Computed values

- Sc₂MnPt₉ in I4/mmm, no. 139: PBEsol (remark: not the ground state) lattice constant a 5.557 Å, lattice constant c 23.55 Å, density 17.36 g/cm³, mean distance to the nearest neighbour 2.760 Å
- Cu₂SiSe₃ in Cc, no. 9, +1.5% (010) biaxial strain: HSE06 theoretical band gap 1.33 eV
- Cd3ZnS3Se in R3m: PET-OMat-S (machine-learned potential) (remark: without LO-TO splitting) highest zone-center phonon frequency 255 cm-1
- Zn₂Si₂P₃Sb in C2, no. 5: WC theoretical band gap 0.79 eV
- In₃GaAl₂Sb₆ in Pm, no. 6: GW (G0W0@HSE06) theoretical band gap 0.97 eV
- MnNi₄Ge₆ in I4̄2m, no. 121: SevenNet-l3i5 (machine-learned potential) lowest optical phonon at the zone centre (negative if imaginary) 36.30 cm⁻¹
- Sb₄MnSe₈ in R3̄m, no. 166, +0.8% (0001) biaxial strain: MS0 net magnetic moment 0.31 μB/atom
- CuPtCo2O4 in P2/c, at 4 GPa: TM density of states within about 0.4 eV of the Fermi level 0.305 states/eV per atom
- vysotskite (PdS) in P42/m, +1.2% uniaxial strain along [100]: r²SCAN (remark: doubtful: the gap is so narrow that the bands may be crossed or inverted) theoretical smallest direct gap 0.236 eV; vs experiment: unstrained PdS (P42/m): band gap = 1.6 eV
- Nb4MoSi3C8 in P3m1, +1.6% biaxial strain in the (0001) plane: HSE06 (remark: doubtful: the average over energy may be far from the value at the Fermi level itself, and can even change the other way) density of states within about 0.4 eV of the Fermi level 0.342 states/eV per atom
- ScPt6Ga in P4/mmm: PBEsol bulk modulus 238 GPa
- PbCd5S4Se2 in P3m1: PBEsol formation energy -0.55 eV/atom
- Ba₂Al₃FeO₈ in P3, no. 143: r²SCAN formation energy -3.00 eV/atom
- PbBeZn₂Se₄ in P3m1, no. 156: r²SCAN hole mass (harmonic mean over directions) 0.446 m_e
- RuCo₂IrRh₂Al₆ in Pmm2, no. 25, Pmm2 configuration, 17% heteroatomic pairs: PBEsol volume 12.6 Å³/atom
- Ba₃CrN₃ in Cmcm, no. 63: PBEsol volume 20.4 Å³/atom